Computed values

Task: estimate the r²SCAN on rescaled RPBE geometries result for interstitial B in Fe [Im-3m] (ferromagnetic, under 1 bar each of B2H6 and H2, if no compound forms) (remark: the same calculation in RPBE missed its lab check on heats of solution; this functional tends to overestimate metals' moments; beyond the dilute limit, so only a formal value).
Answer: log10 of the solubility in B atoms per host atom (400 °C) 0.7 and log10 of the solubility in B atoms per host atom (800 °C) 2.7